According to OFR2, AlB3P2As2 (P3m1, no. 156) has a calculated bandgap energy of 0.00 eV. According to DFT (r2SCAN), a neutral H interstitial in Pt5AgSi (P4/mmm) (28-atom cell, from the pure elements) has an E_f of 0.18 eV.